Simulation summary

| compound | symmetry | case | method | remark | result |
|---|---|---|---|---|---|
| AlN(10-10) (clean surface) | - | F atom (bonded to C, and to Al of the surface) of intact adsorbed octafluorocyclobutane, θ = 1.08 nm⁻² | r2SCAN on r2SCAN+rVV10 geometries | less sure, as electrons probably drifted into a level that the hole pulls down | Bader charge of F (with the core hole, counting its charge) -0.02 e; adsorbate's gain of Bader electrons with the core hole (which overstates the charge transfer) 0.14 |
| silylated SiO2 (α-cristobalite, (101) face) with 2.4 –OSi(CH₃)₃ and 2.4 residual OH per nm² | - | F atom (bonded to Si of the surface) of reacted SF4 (split into CH3F3S (with CH3 from the slab, with no bond to the surface) and F (on Si)), θ = 0.61 nm⁻² | r2SCAN on r2SCAN+rVV10 geometries | one of several forms of this termination; other products may be lower | Bader charge of F (ground state) -0.86 e; Bader charge of F (with the core hole, counting its charge) -0.04 e; adsorbate's gain of Bader electrons with the core hole (which overstates the charge transfer) 0.15 |
| alpha-germanium | - | (Bi_Ge–F_i) defect complex, at the measured lattice, charge 0, atom: F with 4 Ge at 1.94 to 2.51 Å, part of the defect | r²SCAN | - | Bader charge of F (ground state) -0.82 e |
| fluorite calcium difluoride | - | (La_Ca–Na_Ca) defect complex, net charge 0 e | r²SCAN | - | Bader charge of F (mean over 2 atoms 1.4 Å from the defect's centre) -0.82 e; Bader charge of F (mean over 3 atoms 3.0 Å from the defect's centre) -0.84 e; Bader charge of F (mean over 5 atoms 3.1 Å from the defect's centre) -0.83 e; Bader charge of F (mean over 2 atoms 4.1 Å from the defect's centre) -0.84 e; Bader charge of F (mean over 2 atoms 4.2 Å from the defect's centre) -0.84 e |
| wurtzite gallium mononitride | P6_3mc | (Ca_Ga–F_N) defect complex, charge -1, atom: F with 2 Ga at 1.88 to 2.11 Å and 1 Ca at 2.14 Å, part of the defect | r²SCAN | - | Bader charge of F (ground state) -0.84 e |
| (100)-oriented Si0.5Ge0.5 with a bare surface (tilted dimers, p(2×2) superstructure) | - | F atom (in F3S; bonded to S; F-S 1.60 Å) of reacted SF6 (split into F3S (on Ge), F (on Ge) and 2 × F (on Si)), θ = 0.82 nm⁻² | r2SCAN on r2SCAN+rVV10 geometries | one random arrangement of the alloy; other products may be lower | Bader charge of F (ground state) -0.66 e |
| pristine hexagonal La2O3(0001) | - | F atom (bonded to Mo, and to La of the surface) of intact adsorbed MoF6, θ = 0.83 nm⁻² | r2SCAN on r2SCAN+rVV10 geometries | partly dissociated, with a bond stretched by over 18%; at best metastable, as a reacted form is lower; a bond of the surface opens | Bader charge of F (ground state) -0.62 e |
| (001)-oriented monoclinic HfO2 after surface hydroxylation (7.6 × 10¹⁴ OH/cm² in bridging sites) | - | F atom (in C4HF6; bonded to C; F-C 1.36 Å; one of 3 alike) of reacted hexafluorobutadiene (turned into C4HF6 (with H from the slab, on Hf and O)), θ = 0.95 nm⁻² | r2SCAN on r2SCAN+rVV10 geometries | other products may be lower | Bader charge of F (ground state) -0.67 e; Bader charge of F (with the core hole, counting its charge) 0.06 e; adsorbate's gain of Bader electrons with the core hole (which overstates the charge transfer) 0.20; range of the initial-state F 1s shifts over the like atoms (highest less lowest) 0.09 eV |
| zirconium | P6_3/mmc | F_i center, energetically preferred site, F with 6 neighboring Zr | r²SCAN | - | Bader charge of F -0.91 e; Bader volume of F 9.4 Å³ |
| clean (-111) face of ZrO2 in the monoclinic phase | - | F atom (bonded to B) of intact adsorbed BF3, θ = 0.75 nm⁻² | r2SCAN on r2SCAN+rVV10 geometries | - | Bader charge of F (ground state) -0.84 e; Bader charge of F (with the core hole, counting its charge) 0.01 e; adsorbate's gain of Bader electrons with the core hole (which overstates the charge transfer) 0.15 |